Simulation summary

Within r2SCAN+rVV10//rev-vdW-DF2, the elementary step CCHCCHCO* + * → CHCCHC* + CO* on Rh(111) (remark: not checked against measurements; the slab's lower magnetic state isn't used) is found to have a reaction energy (each species adsorbed separately) of -0.59 eV.
the elementary step CHCO* + * → CH* + CO* on Co(0001) was studied in rev-vdW-DF2 (remark: not checked against measurements), where its reaction energy (each species adsorbed separately) equals -0.47 eV.
the elementary step CHCHCC* + * → C2H2* + C2* on Mo(321) was studied in rev-vdW-DF2 (remark: not checked against measurements), where its reaction energy (each species adsorbed separately) equals -0.56 eV.
Within RPBE//rev-vdW-DF2, the reaction AlCl* + H* → Al* + HCl* on Al-terminated RuAl(100) (remark: this method puts whole depositions too far uphill) is found to have a reaction energy (each species adsorbed separately) of 1.58 eV.
The reaction O-H* + (O)2Hf(NEtMe)2* → (O)3Hf(NEtMe)* + HNEtMe (later ligand exchange; following O-H* + Hf(NEtMe)4 → O-Hf(NEtMe)3* + HNEtMe and then O-H* + O-Hf(NEtMe)3* → (O)2Hf(NEtMe)2* + HNEtMe; the grafted Hf is bonded to two O of the surface) on OH-terminated amorphous SiO2 (4.1 OH/nm²) (A = 1.45 nm² per surface cell) was studied in r2SCAN+rVV10 (remark: not checked against measurements; one patch of a glass that a learned potential made), where its reaction energy (to the separated products, at the best site found) equals 0.13 eV.
The reaction [C6H6N]* + TiCl4 → Cl* + [C6H6N]TiCl3 at a full inhibitor layer of aniline (bound by aniline + OH* → C6H6N* + H2O; 2.7 per nm²), less one molecule per cell, on amorphous TiO2 with 4.1 OH per nm² (1.46 nm² cell) was studied in HSE06-D3(BJ)//r2SCAN+rVV10 (remark: not checked against measurements; in the adsorbed product the ligand only bridges to the surface; one patch of a glass that a learned potential made), where its reaction energy (from the separated reactants to the adsorbed products) equals -1.29 eV.
The reaction CH3O3S* + H2O → MeSO3H + OH* at a full inhibitor layer of methanesulfonic acid (bound by MeSO3H + OH* → CH3SO3* + H2O; 4.2 per nm²) on a-HfO2 with a surface OH coverage of 6.7 per nm² (A = 1.19 nm² per cell) was studied in ωB97M-V//r2SCAN+rVV10 (remark: r2SCAN+rVV10 missed its lab check on layers' densities and losses; one patch of a glass that a learned potential made), where its reaction energy (from the separated reactants to the separated products) equals 1.19 eV.
The reaction PH2* + H* → PH* + H2(g) (elimination from an adsorbed fragment; the group's H leaves with the other site's H, and its P atom bonds to that site) at neighbouring atoms of two dimers in one row (Si-PH2 and Si-H) on Si(001)-(2×1):H surface, apart from the reacting sites (A = 2.36 nm² per surface cell) was studied in HSE06-D3(BJ)//r2SCAN+rVV10 (remark: not checked against measurements), where its reaction energy (to the separated products) equals 1.68 eV, its reaction energy (to the adsorbed products, before desorption) equals 1.60 eV and its desorption energy of the gaseous product equals 0.08 eV.